Calculations on the reaction MoO2Cl2 → MoO2Cl* + Cl* at a full inhibitor layer of isopropanol (bound by iPrOH → C3H7O* + ½ H2; 3.9 per nm²) on bare Mo(110) (1.54 nm² cell, gas at 10 Pa) with transition-state theory on rev-vdW-DF2//r2SCAN+rVV10 (remark: not checked against measurements; an upper limit; the inhibitors move aside, over an unknown barrier; with estimated vibrations) yield a log10 of the net turnover frequency in s⁻¹ at 250 °C, neglecting competing reactions of 4.2, a log10 of the net turnover frequency in s⁻¹ at 400 °C, neglecting competing reactions of 4.2 and a log10 of the net turnover frequency in s⁻¹ at 550 °C, neglecting competing reactions of 4.1.